Computed values

* H-terminated Si(100)-(2×1) (one H per dimer atom), band of the wag of CH2 bonded to two C (one mode per cell) at the reacting site after the step Si-H* + Si(nPr)(OMe)3 → Si-Si(nPr)(OMe)2* + MeOH, in-plane cell area of 1.2 nm²: PBEsol (remark: not checked against measurements; the product may have lower forms) infrared intensity (per cell, field normal to the surface) 1.5 km/mol
* reaction Mo(N(CH3)2)4* → Mo(N(CH3)2)3* + N(CH3)2* on Si-terminated tetragonal MoSi2(112) precovered with 15.7 Si per nm², in-plane cell area 1.65 nm²: rev-vdW-DF2 (remark: this method missed its lab check on clean surfaces' barriers; the surface itself rearranges; the layer rearranges into a lower form than its reference; an adsorbed state may be short-lived; the barrier may be too high, as the path starts above the reactants' lowest state; the search may have missed a lower arrangement of the layer; the layer is metastable) activation barrier from the adsorbed reactant 0.66 eV